Computed values

When AlVLi₂O₄ (#10) is calculated with SevenNet-0 (machine-learned potential), the bulk elastic modulus is 99 GPa.
When VScAs₂ (#166) ((0001) biaxial strain, ε = +1.6%) is calculated with GGA-PBEsol, the lattice parameter a is 3.780 Å, the lattice constant c is 17.46 Å, the volumetric mass density is 5.666 g/cc, the average nearest-neighbor distance is 2.590 Å, the shortest V–neighbor distance in the first coordination shell is 2.554 Å and the distance from vanadium to the furthest atom in its first coordination sphere is 2.554 Å.
Measurements on WO3 (P21/c) find a smallest direct gap of 3.5 eV (direct optical gap, photoelectrochemical). We ran GW (G0W0@PBE) on cubic tungsten trioxide and found that its computed minimum vertical band gap is 2.098 eV.
We ran GGA-PBE on SrGeMoO₆ (#149) and found that its CBM effective mass is 0.81 m_e.